First-principles data

| formula | case | method | remark | result |
|---|---|---|---|---|
| (101)-oriented alpha-cristobalite SiO2 with 4.9 Q3 Si-OH surface sites per nm² | band of the bend of OH bonded to Si (mixed with the Si-O stretch of OH bonded to Si; motion of the slab's own bonds; the higher in wavenumber of 2 such; 2 modes per cell) at the reacting site after the step O-SiMe3* + AlCl3 → O-AlCl2* + SiMe3Cl (earlier: SiMe3(NMe2) binds at O-H and loses NMe2 as HNMe2), 1.6 nm² supercell | rev-vdW-DF2 | not checked against measurements; the product may have lower forms | infrared intensity (per cell, field normal to the surface) 6.4 km/mol |
| clean Si(001)-(2×1) surface | band of the bend of SiH bonded to three Si (2 modes per cell) at the reacting site after the step Si2H6(g) → Si2H5* + H* (at neighbouring atoms of two dimers in one row (bare Si and bare Ge)), 2.4 nm² supercell | GGA-PBEsol | not checked against measurements; the product may have lower forms | infrared intensity (per cell, field normal to the surface) 0.1 km/mol |
| β-Si3N4(0001) with 6.0 NH2 and 6.0 NH per nm² | band of the wag of CH2 bonded to C and N (mixed with the umbrella of CH3 bonded to C; one mode per cell) at the reacting site after the step N-Hf(NH2)(NEtMe)2* + NH3 → N-Hf(NH2)2(NEtMe)* + HNEtMe (earlier: Hf(NEtMe)4 binds at N-H and loses NEtMe as HNEtMe, then NH3 replaces the grafted group's NEtMe with NH2, releasing HNEtMe), 1.5 nm² cell | GGA-PBEsol | not checked against measurements; the product may have lower forms; rough, from few k-points | infrared intensity (per cell, summed over both in-plane directions) 50 km/mol |